With r²SCAN+D3(BJ), we obtain for triclinic Pt5Se7Te3 [No. 1] a lattice constant a of 3.835 Å, a lattice constant b of 6.426 Å and a lattice constant c of 14.25 Å.